| Formula | Case | Method | Remark | A_iso(³¹P) [MHz] | Anisotropic part of the ³¹P hyperfine tensor, (A∥ − a_iso)/2 [MHz] |
|---|---|---|---|---|---|
| 3C-gallium(III) phosphide | vacancy–S defect pair (V_Ga–S_P), charge -1, spin 1/2, about Cs symmetry, nucleus: P with 4 Ga at 2.36 to 2.38 Å, 3.95 Å from the atom with the most spin, mean of 2 alike | PBEsol on HSE06 geometries | the isotropic part lacks core polarization; in a test radical the isotropic part was over 25% off the all-electron value | 17.4 | 10.2 |